Simulation summary

When F in an interstitial position in Mo (Im-3m) (under 1 bar each of HF and H2, if no compound forms) is calculated with r²SCAN+rVV10 on rescaled r²SCAN geometries (remark: not checked against measurements), the common logarithm of the equilibrium F-to-host atom ratio in solid solution at 100 °C is -60.7, the common logarithm of the equilibrium F-to-host atom ratio in solid solution at 400 °C is -35.5 and the common logarithm of the equilibrium F-to-host atom ratio in solid solution at 800 °C is -23.8. We ran r²SCAN+rVV10//rev-vdW-DF2 on SiH₂Br(a) → SiHBr(a) + H(a) on the Si-terminated (10-12) face of NbSi₂ (remark: not checked against measurements) and found that its reaction energy relative to isolated adsorbed species, without coadsorbate interactions is -0.40 eV. We ran ωB97X-D3(BJ) on gas-phase ligand exchange between WBr₅ and Si₂H₆ to form WHBr₄ and SiH₃SiH₂Br and found that its new W–H bond length in the first product is 1.67 Å, its Mayer bond order between the newly bonded W and H atoms in the first product is 0.91, its partial atomic charge (Hirshfeld) on W in product 1 is 0.38 e, its length of the new silicon–bromine bond in the second reaction product is 2.23 Å, its Mayer's bond order for the new silicon-bromine bond in the second-listed product is 1.11 and its Hirshfeld charge of the reaction-site Si atom in the second product is 0.22 e. We ran HSE06 on r²SCAN geometries on an O atom (bonded to 1 In and 2 Zn; 3.56 Å from the defect) at an O vacancy (charge 0; the missing O was bonded to 1 Ga and 3 Zn; nearest metals Ga at 1.6 Å, Zn at 1.7 Å, Zn at 2.5 Å, Zn at 2.6 Å and Zn at 3.7 Å) in low-density amorphous InGaZnO₄ (5.24 g/cm³) (remark: such values missed their lab check; a learned potential made the glass) and found that its ¹⁷O NMR quadrupolar coupling parameter C_Q is 5.11 MHz. When the reaction O-H* + SiMe3(NMe2) → O-SiMe3* + HNMe2 (first ligand exchange) on α-cristobalite SiO2(101) with 2.4 OSiMe3 and 2.4 OH per nm² (1.63 nm² cell) is calculated with ωB97M-V//r²SCAN+rVV10 (remark: r2SCAN+rVV10 missed its lab check on barriers), the Ea from the adsorbed state is 0.45 eV, the saddle-point energy relative to the separated reactants is -0.14 eV, the Eb,rev referenced to the adsorbed products is 1.06 eV and the ΔE‡_overall, largest rise from any state to a subsequent one, desorption step included is 0.45 eV. We ran ωB97M-V//ωB97X-D3(BJ) on gaseous MoCl4(OiPr) (name: tetrachloro(isopropoxo)molybdenum) and found that its Mo 4d character of the vertically ionized orbital is 60 %, its Cl 3p character of the vertically ionized orbital is 37 % and its √⟨r²⟩ of the orbital emptied upon vertical ionization is 1.7 Å. We ran r²SCAN+rVV10 on a rearranged form of bare C54-TiSi2(001), after adsorbing 5.1 H per nm² (1.57 nm² cell) and found that its number of back bonds broken in the simulation cell is 0.0. We ran r2SCAN on an O atom (bonded to 1 Ga and 2 Zn at 1.84 to 1.94 Å) (the lower in coupling of 2 such) in In-Ga-Zn oxide (amorphous, 1:1:2 metal atomic ratio) (defect-free, quenched sample 6) (remark: such values missed their lab check; a learned potential made the glass; the sign means little, as η is near 1) and found that its ¹⁷O NMR quadrupolar coupling parameter C_Q is 4.58 MHz and its electric field gradient asymmetry parameter is 0.91. We ran CCSD(T)//ωB97X-D3(BJ) on the TiCl + H⁺ + 2e⁻ channel in the electron ionization of gas-phase TiHCl (remark: not checked against measurements) and found that its reaction threshold energy from thermochemistry at 0 K is 16.49 eV. We ran CCSD(T)//PBE0-D3(BJ) on the gas-phase reaction Ti(NH2)(NMe2)3 → Ti(NH2)(NMe2)2 + NMe2 (remark: not checked against measurements) and found that its bond dissociation enthalpy at 298 K is 343.6 kJ mol⁻¹. We ran r²SCAN+rVV10 on the reaction Mo(cht)(CO)3 → C10H7MoO3* + H* (by C-H scission; Mo(cht)(CO)3 = tricarbonyl(cycloheptatriene)molybdenum) at a full inhibitor layer of acetylacetone (enol) (bound by Hacac → C5H7O2* + ½ H2; 2.7 per nm²) on clean W(110) (1.48 nm² cell) and found that its atoms-in-molecules (AIM) charge of the reacting W atom at the transition state is 0.22 e, its atoms-in-molecules (AIM) charge of the reacting C atom at the transition state is -0.09 e and its atoms-in-molecules (AIM) charge of the reacting H atom at the transition state is -0.31 e. When 4H-SiC (P63mc) with Al on 2.78% of the Si sites (1.3×10²¹ cm⁻³) (periodic array of neutral dopants, site beside 4 C (hexagonal), at the undoped r2SCAN lattice, site symmetry 3m, no spin-orbit coupling) is calculated with TASK on r²SCAN geometries (remark: not checked against measurements; another form is close in energy, and other methods may prefer it), the number of delocalised holes introduced per dopant is 1.